Simulation summary

When a Si dangling bond with two C back-bonds and one N back-bond near the nitridated SiO2/4H-SiC(11-20) interface (0.6 Å into the 4H-SiC from interface 1, total charge 0, reaction: Si-H → H in one of that atom's back bonds) is calculated with HSE06 (remark: one path at one site in one model; the bonds that change differ from those named; this method missed its lab check), the E_TS − E_IS is 3.25 eV, the E_a,rev is 0.60 eV and the reaction energy is 2.66 eV.

When Ru2MgSc3 [P4/mmm, no. 123] (Fuchs–Sondheimer p = 0, no grain-boundary scattering, averaged over orientations) is calculated with r2SCAN + a Boltzmann size-effect model (remark: not checked against measurements; its bulk resistivity comes from a calculation that missed its lab check), the line resistivity at 295 K (5 nm CD, aspect ratio 1) is 38.3 μΩ-cm, the line resistivity at 295 K (10 nm CD, aspect ratio 1) is 24.8 μΩ-cm, the line resistivity at 295 K (20 nm CD, aspect ratio 1) is 18.0 μΩ-cm and the line resistivity at 295 K (50 nm CD, aspect ratio 1) is 14.1 μΩ-cm.

When interstitial B in alpha-arsenic telluride [C2/m, no. 12] is calculated with r2SCAN+rVV10 (remark: this charge state isn't settled), the shortest B–As bond length, q = +3 is 2.05 Å, the shortest B–As bond length, q = +2 is 2.07 Å, the shortest B–As bond length, q = +1 is 2.05 Å and the shortest B–As bond length, q = -2 is 2.09 Å.

We ran r2SCAN-D4//ωB97X-D3(BJ) on gaseous RuHF3 (name: trifluorohydridoruthenium) (remark: not checked against measurements) and found that its vertical detachment energy of the anion is 3.67 eV.

We ran r2SCAN-D4//ωB97X-D3(BJ) on dissociative electron attachment to gas-phase CF3COOH producing CF3⁻ and HOCO (parent molecule: trifluoroacetic acid) (remark: not checked against measurements) and found that its thermochemical threshold E_th(0 K) is 2.08 eV.

When an In atom (neighbours O at 2.04, 2.04, 2.11 and 2.22 Å; nearest metal Zn at 2.96 Å; 2.32 Å from the defect) at an O vacancy (charge +1; the missing O was bonded to 2 In and 1 Zn; nearest metals Zn at 1.8 Å, In at 2.2 Å, In at 2.3 Å, Zn at 3.2 Å and Zn at 3.3 Å) in amorphous indium-zinc oxide (1:3 In:Zn) is calculated with LAK on r2SCAN geometries (remark: a learned potential made the glass; it may ionize in a larger cell; this form is never the stable one in HSE06), the N_s↑ − N_s↓ in the atom's PAW sphere is 0.003 electrons, the p contribution to the atom's net spin in its projector augmented-wave (PAW) sphere is 0.005 electrons and the atomic d spin population ρ_d within the PAW radius is 0.004 electrons.

When an O atom (neighbours Ga at 1.96 Å (which has 4 O), Ga at 2.00 Å (4 O), Ga at 2.02 Å (5 O), In at 2.17 Å (5 O); 2.41 Å from the defect) at an O vacancy (charge +2; the missing O was bonded to 1 In, 2 Ga and 1 Zn; nearest metals In at 2.3 Å, Zn at 2.3 Å, Ga at 2.4 Å, Ga at 2.7 Å and Ga at 2.9 Å) in non-crystalline InGaZnO4 is calculated with HSE06 ΔSCF on r2SCAN geometries (remark: not checked against measurements; a learned potential made the glass; includes a lasting rearrangement of the glass; without the cell's charged background, about 0.2 eV higher per unit of positive charge), the O 1s XPS binding energy shift vs. the mean over O atoms in the defect-free film is 1.09 eV.

We ran HSE06 on Cl interstitial migration in diamond-cubic germanium (path: the lowest for long-range travel, charge +1) (remark: a rival form or path lies close; the same calculation in r2SCAN missed its lab check) and found that its lowest principal component of the activation elastic dipole tensor, transition state minus the orientation average of the ground state (positive if the crystal expands) is -2.3 eV, its middle principal value of the elastic dipole difference between the transition state and the orientational average of the ground state, positive for expansion is -2.3 eV and its max. principal value of the migration dipole tensor, transition state minus orientational average of the ground state (> 0 for expansion) is 9.1 eV.

We ran B2GP-PLYP-D3(BJ)//ωB97X-D3(BJ) on gaseous MoS (name: molybdenum monosulfide) (remark: not checked against measurements) and found that its IP_vert is 7.42 eV, its VEA is 1.43 eV and its adiabatic EA is 1.53 eV.

When a single Cu adatom at an A-type step on Cu(111) with 50% Ti in the edge row, at every other site is calculated with transition-state theory on r2SCAN+rVV10 with PBEsol's prefactor (remark: this method missed its lab check on barriers; the added element's arrangement is assumed; the prefactor is assumed, and may be tenfold off), the single-path rate of adatom descent at the step via atomic exchange at 25 °C is 1.2e+09 s⁻¹, the single-path rate of adatom descent at the step via atomic exchange at 100 °C is 5.2e+09 s⁻¹, the single-path rate of adatom descent at the step via atomic exchange at 250 °C is 2.9e+10 s⁻¹ and the single-path rate of adatom descent at the step via atomic exchange at 400 °C is 7.4e+10 s⁻¹.

When a substrate-free ZrO2 film with a thickness of 12 cation layers, cut parallel to the (101) plane of the polar Pca21 crystal (polar c axis, 1 O²⁻ moved from the negative face to the positive face per 1×2 surface supercell of 74 Å²) is calculated with r2SCAN+rVV10 (remark: not checked against measurements), the mean d(M–O_2c) at the P⁻ surface is 2.03 Å, the average net Bader charge of O with 2 cation neighbors at the P− surface is -1.28 e, the mean d(M–O_3c) at the P⁻ surface is 2.14 Å and the average net Bader charge of O with 3 cation neighbors at the P− surface is -1.32 e.

When the recoil ejection of SiF from the surface of β-Si3N4(0001) with 6.0 F and 6.0 NH per nm² (single trajectory, recoil energy 21.86 eV, whole SiF group kicked along the outward surface normal, 3 Si–N bonds to the surface, group's Si atom 1.28 Å below the topmost atom, 1.50 nm² cell, 0 K) is calculated with r2SCAN molecular dynamics, the net spin moment inside the atomic spheres of the SiF at 76.17 fs is 0.17 Bohr magnetons and the net spin moment inside the atomic spheres of the SiF at 119.61 fs is 0.02 Bohr magnetons.

When gaseous BEt2 (name: diethylboron) is calculated with binary-encounter-Bethe (BEB) theory on Hartree-Fock orbitals with an ωB97M-V threshold (remark: not checked against measurements), the total electron-impact ionization cross section at 8 eV is 0.192 Å², the total electron-impact ionization cross section at 10 eV is 0.554 Å², the total electron-impact ionization cross section at 12 eV is 0.860 Å², the total electron-impact ionization cross section at 15 eV is 1.91 Å², the total electron-impact ionization cross section at 20 eV is 4.86 Å² and the total electron-impact ionization cross section at 30 eV is 9.19 Å².

We ran ωB97M-V/C-PCM//B3LYP-D4 on aqueous Si–O hydrolysis (cluster: Si(OSiH3)F2-OSiH3, model for: SiO2, reagent: H2O, assisting species: NH3) (1 M etchant, 3 more waters treated explicitly, associative channel, distinct from the lowest-lying path found) (remark: this method missed its lab check) and found that its overall free-energy barrier ΔG‡ (25 °C, largest climb from the reactants or any earlier minimum) is 59.8 kJ/mol.

We ran ωB97M-V//ωB97X-D3(BJ) on gaseous MoCl(NCMe) (name: (acetonitrile)chloromolybdenum) (remark: spin-contaminated) and found that its C(2p) character of the attached electron's orbital at the anion's equilibrium geometry is 40 %, its N(2p) character of the attached electron's orbital at the anion's equilibrium geometry is 21 %, its C(2s) character of the attached electron's orbital at the anion's equilibrium geometry is 13 %, its Mo(4d) character of the attached electron's orbital at the anion's equilibrium geometry is 9 %, its H(1s) character of the attached electron's orbital at the anion's equilibrium geometry is 5 % and its portion of the geometry-optimised anion's extra-electron orbital falling outside the shells occupied in the free atoms is 8 %.

When the reaction TiI4* + SiCl3* → TiI3* + SiCl3I* on Si-terminated TiSi(210) (axes b < c < a) is calculated with rev-vdW-DF2 (remark: close to its periodic image, so may depend on the cell's size; a lower path, on which other bonds change too, may exist; a much lower path may exist), the Ti–I distance in the transition state, breaking bond is 2.99 Å, the I–Si distance in the transition state, forming bond is 2.69 Å, the magnitude of the TS imaginary frequency with the slab atoms held fixed is 41 cm^-1, the Bader charge on the adsorbate in the transition state (net) is -0.64 e and the zero-point energy correction to the forward activation energy is 0.00 eV.

When O-site C in HZO [P-1, no. 2] (ordered alloy, Wyckoff position 2i with 1 Hf, 2 Zr and 1 O neighbors at an average distance of 2.20 Å, most favorable growth conditions for this defect, Δμ_C = 0 eV, Δμ_O = -4.62 eV) is calculated with r2SCAN with HSE06 band edges (remark: not checked against measurements), the defect formation enthalpy with the Fermi energy at midgap is 3.85 eV.

When the decomposition of surface-bound HCOOH to surface-bound COOH and hydrogen adatom on Mo(110) is calculated with RPBE//rev-vdW-DF2, the activation energy (E_a) relative to the adsorbed reactant state is 0.29 eV and the saddle-point energy with respect to the gaseous reactant is -0.38 eV.

When the reaction O-H* + Ru(dmpd)2 → O-Ru(dmpd)* + Hdmpd (Ru(dmpd)2 = bis(2,4-dimethylpentadienyl)ruthenium) at a full inhibitor layer of acetic acid (bound by AcOH + OH* → C2H3O2* + H2O; 3.4 per nm²), less one molecule per cell, on amorphous SiO2 surface with an OH density of 4.1 nm⁻² (1.45 nm² supercell, gas pressure 10 Pa) is calculated with transition-state theory on ωB97M-V//r2SCAN+rVV10 (remark: not checked against measurements; a lower path may exist; a spectator ligand has slipped on or left its metal; an unconfirmed saddle; one patch of a glass that a learned potential made; the separated products may be too high; the slab has a lower form; with estimated vibrations), the base-10 logarithm of the per-site net rate in s⁻¹ at 150 °C, assuming no competing reactions is -19.8, the base-10 logarithm of the per-site net rate in s⁻¹ at 250 °C, assuming no competing reactions is -16.3 and the base-10 logarithm of the per-site net rate in s⁻¹ at 350 °C, assuming no competing reactions is -13.9.

When B-site Sn in zinc blende boron phosphide [F-43m, no. 216] (growth conditions chosen to minimise the dopant's formation energy, chemical potentials of 0 eV (Sn) and -0.86 eV (B) referenced to the elements) is calculated with r2SCAN with HSE06 band edges + a hydrogenic model with r2SCAN's band mass (remark: not converged with the cell's size; not checked against measurements), the charge-state 0 formation energy (E_F at the VB maximum) is 5.04 eV.

We ran CCSD(T)//PBE0-D3(BJ) on the gas-phase reaction ZnCl(NEtMe) → ZnCl(NHMe) + C2H4 (remark: not checked against measurements) and found that its heat of reaction at 298 K (ΔH, negative if exothermic) is 84.5 kJ/mol.

When an O atom (bonded to 4 In; 3.26 Å from the defect) (the lower in shift of 2 such) at interstitial H (charge +1; as a hydroxyl; nearest metals In at 2.4 Å, In at 2.6 Å, In at 2.7 Å, In at 2.7 Å and Ga at 2.9 Å) in amorphous indium-gallium oxide (2:1 In:Ga) is calculated with r²SCAN (remark: not checked against measurements; a learned potential made the glass; without the cell's charged background, about 0.2 eV higher per unit of positive charge; with the core hole its sign may differ), the initial-state O 1s core-level shift (CLS) from the mean O binding energy in the defect-free film is -0.12 eV and the initial-state oxygen 1s core-electron binding energy minus that of the same atom without the defect is 0.10 eV.

We ran binary-encounter-Bethe (BEB) theory on Hartree-Fock orbitals with an ωB97M-V threshold on gaseous GeH2(NMe2)2 (name: bis(dimethylamino)germane) (remark: not checked against measurements) and found that its total electron-impact ionization cross section at 70 eV is 19.4 Å², its total electron-impact ionization cross section at 100 eV is 18.9 Å², its total electron-impact ionization cross section at 200 eV is 14.9 Å², its total electron-impact ionization cross section at 500 eV is 8.68 Å² and its total electron-impact ionization cross section at 1000 eV is 5.24 Å².

When gaseous Ru(CO)4(PH3) (name: tetracarbonyl(phosphine)ruthenium) is calculated with r2SCAN-D4//ωB97X-D3(BJ) (remark: not checked against measurements; the ion is at best metastable), the adiabatic EA is 0.69 eV and the vertical detachment energy of the anion is 1.84 eV.